With transition-state theory on rev-vdW-DF2//r2SCAN+rVV10, we obtain for the reaction [C6H5N]H* + InMe3 → [C6H5N]InMe2* + CH4 (InMe3 = trimethylindium) at a full inhibitor layer of aniline (bound by aniline → C6H6N* + ½ H2; 2.6 per nm²) on clean (110) surface of molybdenum (1.54 nm² slab cell, gas phase at 10 Pa) (remark: not checked against measurements; with estimated vibrations) a log10 of the reverse rate constant in s⁻¹ at 250 °C of -2.5 and a log10 γ (γ = reaction probability per collision) at 250 °C of -12.9.

Calculations on an arsenic-for-nitrogen substitution in beta-silicon nitride (charge +1, spin 1/2, on the N site with 3 Si at a mean 1.73 Å, about C3h symmetry, nucleus: Si with 4 N at 1.72 to 1.74 Å, 3.98 Å from the atom with the most spin, mean of 6 alike) with HSE06 (remark: this charge is never the stable one) yield a net spin within the atom's Voronoi cell of 0.000 electrons.

With DD-PBE0, we obtain for amorphous indium zinc oxide (1:2 In:Zn) with one O replaced by Cl (O site, d(O–Zn) = 1.92, 1.99, 2.08 Å and d(O–In) = 2.10 Å in the defect-free cell) (remark: a learned potential made the glass; not checked against measurements; one site in one model; the ion has left its site, so it's more like an interstitial near a neutral vacancy) a charge-state transition level (+1/-1) under the CBM of -1.23 eV.

With r2SCAN+rVV10//rev-vdW-DF2, we obtain for breakdown of CHCHC* into CHC* and CH* on an Rh(111) surface carrying a preadsorbed I layer of 4.0 atoms per nm² (1.01 nm² surface supercell) (remark: the same calculation in rev-vdW-DF2 missed its lab check on clean surfaces' barriers; the slab's lower magnetic state isn't used) an activation barrier relative to the adsorbed reactant of 1.28 eV, a reverse reaction barrier with respect to separately adsorbed products of 0.99 eV and a transition-state energy relative to that on the clean surface, both referenced to the gas phase of 0.73 eV.

With rev-vdW-DF2, we obtain for gaseous C8H12GeO8 (SMILES CC(=O)[O][Ge]([O]C(C)=O)([O]C(C)=O)[O]C(C)=O) (from the crystal with space group P-421c, 2 formula units per primitive cell, hypothetical packing copied from the Si analogue) a dipole moment of 4.07 D and an average germanium–oxygen bond length of 1.888 Å.

Calculations on the transition state of the gas-phase ligand exchange RhCl(PF3)2 + Si2H6 → RhH(PF3)2 + SiH3SiH2Cl (singlet path) with ωB97X-D3(BJ) yield a forming Si–Cl bond length of 2.29 Å and a Mayer bond order of the developing silicon–chlorine bond of 0.67.

Calculations on Ruddlesden-Popper Sr3Zr2O7 ((001) film at -2% biaxial strain, space group Cmc21) with HSE06 on r2SCAN+rVV10 geometries (remark: not checked against measurements) yield a calculated electronic band gap of 5.5 eV.

Calculations on gaseous RhOI (name: iodooxorhodium) with r2SCAN-D4//ωB97X-D3(BJ) (remark: not checked against measurements; a ground state's spin is unsure) yield an adiabatic ionization energy of 8.92 eV.

With r2SCAN+rVV10 on rev-vdW-DF2 geometries, we obtain for an ordered monolayer of the phosphonic acid C10H6F17O3P (R-PO(OH)2 → RPO3H* + ½ H2, R = 1H,1H,2H,2H-perfluorodecyl) on pristine (111) facet of Au (remark: this kind of calculation missed its lab check; without the herringbone reconstruction) a grafting density giving the lowest per-molecule energy (of 2.29, 2.75 and 3.43) of 3.43 molecules/nm².

Calculations on aqueous-phase silicon–oxygen bond cleavage by H<sub>3</sub>PO<sub>4</sub> in hydrogen silsesquioxane modeled as the SiH(OSiH<sub>3</sub>)<sub>2</sub>–OSiH<sub>3</sub> cluster (3 added explicit waters, c(etchant) = 1 mol/L, along the associative path) with LC-ωPBE-D3(BJ)/SMD//B3LYP-D4 (remark: this method missed its lab check; in ωB97M-V/SMD it lies below a neighboring minimum, so is no barrier from that side) yield a G<sub>rel</sub> of transition state 2 (H transfer and Si–O bond rupture, 25 °C, zero at the isolated reactants) of 62.2 kJ/mol.

Calculations on an O atom (bonded to 3 In and 1 Ga at 1.90 to 2.30 Å) in amorphous 4:1:1 indium-gallium-zinc oxide (quenched sample no. 4, free of defects) with r2SCAN with semicore states (remark: such values missed their lab check; a learned potential made the glass) yield a nuclear quadrupole coupling constant C_Q of ¹⁷O of 2.00 MHz.

Calculations on dissociative ionization of gaseous CuFCl into CuF + Cl⁺ + 2 e⁻ by electron impact with r2SCAN-D4//ωB97X-D3(BJ) (remark: not checked against measurements; the double hybrid and the other functionals disagree; an electronic state is unsure) yield a thermodynamic threshold energy at 0 K of 16.41 eV.